a single Co adatom on Cu(100) with Ir in a quarter of its top layer by PBEsol (remark: not checked against measurements; the adatom is partly embedded, or the surface buckles under it; the added element's arrangement is assumed) → surface migration energy by the hopping mechanism, easiest direction 0.629 eV
one adsorbed Hf atom on an Al(110) substrate by r2SCAN+rVV10 (remark: this method missed its lab check on barriers; a lower route may have been missed; the adatom is metastable, as it's lower once it enters or rearranges the surface; it may sink or react before it hops) → surface migration energy by the hopping mechanism, easiest direction 2.300 eV
a single Ag adatom on Au(111) by PBEsol (remark: the same calculation in r2SCAN+rVV10 missed its lab check on barriers) → surface migration energy by the hopping mechanism, easiest direction 0.100 eV
isolated Ag atom adsorbed on 1L-MoS2 at +1.5% biaxial strain by PBEsol (remark: the same calculation in r2SCAN+rVV10 missed its lab check on barriers) → surface migration energy by the hopping mechanism, easiest direction 0.078 eV
individual titanium atom adsorbed on Si(111) whose outermost atoms are each terminated by one fluorine atom by PBEsol (remark: the same calculation in r2SCAN+rVV10 missed its lab check on barriers; the adatom is metastable, as it's lower once it enters or rearranges the surface; it may sink or react before it hops; an idealized termination) → surface migration energy by the hopping mechanism, easiest direction 0.549 eV
a single Ti adatom on Pt(100) by PBEsol (remark: the same calculation in r2SCAN+rVV10 missed its lab check on barriers; the adatom is metastable, as it's lower once it enters or rearranges the surface) → surface migration energy by the hopping mechanism, easiest direction 1.373 eV, E_exch, barrier for swapping with a top-layer atom 0.634 eV
one adsorbed Na atom on an W(100) substrate by RPBE (remark: the same calculation in r2SCAN+rVV10 missed its lab check on barriers) → surface migration energy by the hopping mechanism, easiest direction 0.136 eV, adatom migration barrier for hopping in the second most favourable direction 0.145 eV